Simulation summary

monoclinic AgZrO5As (11-1) (space group No. 15), Ag termination above O, from the bulk band edges / HSE06 / E_vac − E_CBM: 4.14 eV
rhombohedral antimony(III) selenide (0001) (space group No. 166), Se termination above Sb, from the bulk band edges / r2SCAN+rVV10 / E_vac − E_CBM: 4.97 eV; vs lab value: Sb2Se3 (Pnma): electron affinity 4.15 eV
BaLaCuO3 (space group Cmcm), (130) surface, ending in O over CuO2, from the bulk band edges / HSE06 / E_vac − E_CBM: 0.89 eV
ScAlTeO6 (space group P-31c), (0001) surface, ending in half a plane of Sc over 3 O, from the bulk band edges / HSE06 / E_vac − E_CBM: 4.51 eV
AlPS4 (space group P-42c), (001) surface, ending in 2 S over AlP, from the bulk band edges / r2SCAN+rVV10 / E_vac − E_CBM: 3.50 eV
triclinic SnAg2SrSe3S (1-11) (space group No. 1), 2 Se termination above SrAg2Sn, from the bulk band edges / r2SCAN+rVV10 / E_vac − E_CBM: 4.53 eV
monoclinic thallium zinc phosphate (TlZnPO4) (space group No. 4), (100) facet, Tl termination above O, from the bulk band edges / r²SCAN / E_vac − E_CBM: 2.30 eV
cubic Zn3CdTe4 (110) (space group No. 215), Te termination above 2 Zn, from the bulk band edges / HSE06 / E_vac − E_CBM: 3.66 eV
orthorhombic AIS (010), AgInS2 termination above AgInS2, from the bulk band edges / r²SCAN / E_vac − E_CBM: 5.00 eV
monoclinic CoMgP4O12 (001) (space group No. 15), O termination above O and O, from the bulk band edges / HSE06 / E_vac − E_CBM: 4.24 eV
vacancy-ordered double perovskite Cs2TeCl6 (space group Fm-3m), (110) surface, ending in half a plane of Cl over Cs2TeCl2, from the bulk band edges / r2SCAN+rVV10 / E_vac − E_CBM: 3.89 eV
tetragonal ZrBa2S4 (001) (space group No. 139), S termination above Ba, from the bulk band edges / HSE06 / E_vac − E_CBM: 3.61 eV
perovskite FeTiO3 (space group Pnma), (110) surface, ending in Fe over O and O, from the bulk band edges / r2SCAN+U / E_vac − E_CBM: 4.21 eV
BaSrSeS (space group R3m), (21-34) surface, ending in BaSrSeS over BaSrSeS, from the bulk band edges / HSE06 / E_vac − E_CBM: 1.99 eV
orthorhombic SnCa2S4 (100) (space group No. 62), Ca termination above 2 S, from the bulk band edges / HSE06 / E_vac − E_CBM: 3.77 eV
orthorhombic ZnCd2Se2S (110) (space group No. 36), ZnS termination above CdSe, from the bulk band edges / r2SCAN+rVV10 / E_vac − E_CBM: 4.57 eV
tetragonal Ta2AlO6 (001) (space group No. 136), half a layer of AlO2 termination above TaO2, from the bulk band edges / HSE06 / E_vac − E_CBM: 2.46 eV
enargite-type copper selenophosphate (100), Cu2Se2 termination above CuPSe2, from the bulk band edges / r²SCAN / E_vac − E_CBM: 5.20 eV
monoclinic Al2MgCaBa2F14 (100) (space group No. 15), F termination above Ba, from the bulk band edges / HSE06 / E_vac − E_CBM: -0.77 eV
MgHg4S5 (space group I-4m2), (001) surface, ending in half a plane of Hg over S, Hg, S, Hg, S and Hg, from the bulk band edges / HSE06 / E_vac − E_CBM: 5.01 eV
tetragonal SnIn2ZnAs4 (110) (space group No. 121), ZnSnAs2 termination above As, from the bulk band edges / r2SCAN+rVV10 / E_vac − E_CBM: 4.92 eV
rhombohedral RuCa4O6 (01-12) (space group No. 167), O termination above 2 Ca, from the bulk band edges / r²SCAN / E_vac − E_CBM: 3.21 eV
orthorhombic Y7LaO12 (011) (space group No. 24), O termination above YO, from the bulk band edges / HSE06 / E_vac − E_CBM: 0.22 eV
orthorhombic Cu2BaS2 (210), S termination above S and Ba, from the bulk band edges / r²SCAN / E_vac − E_CBM: 2.84 eV
monoclinic TiZrCa2N4 (10-1) (space group No. 10), N termination above CaTi, from the bulk band edges / HSE06 / E_vac − E_CBM: 2.86 eV
hexagonal lithium decahydro-closo-decaborate (Li2B10H10) (space group No. 181), (10-11) facet, H (out of BH4) termination above half a layer of H, B, LiH, BH3 (out of BH4) and B, from the bulk band edges / HSE06 / E_vac − E_CBM: 1.31 eV
SiTe2 (space group I-42d), (101) surface, ending in half a plane of Te over Te and Si, from the bulk band edges / r2SCAN+rVV10 / E_vac − E_CBM: 4.46 eV
monoclinic SrTiP2O8 (100) (space group No. 15), half a layer of Sr termination above O, from the bulk band edges / r²SCAN / E_vac − E_CBM: 1.65 eV
monoclinic Ba2CdB2O6 (11-2) (space group No. 12), O termination above O and Ba, from the bulk band edges / HSE06 / E_vac − E_CBM: 0.81 eV
Ca2Bi (space group I4/mmm), (110) surface, ending in half a plane of Ca over CaBi, from the bulk band edges / r2SCAN+rVV10 / E_vac − E_CBM: 2.24 eV
NiSnF6 (space group R-3), (01-12) surface, ending in half a plane of F over 2 F and NiSn, from the bulk band edges / r2SCAN+U / E_vac − E_CBM: 5.43 eV
tetragonal TiPrNaO4 (101) (space group No. 129), O termination above Pr, from the bulk band edges / HSE06 (remark: 4f levels left out) / E_vac − E_CBM: 1.66 eV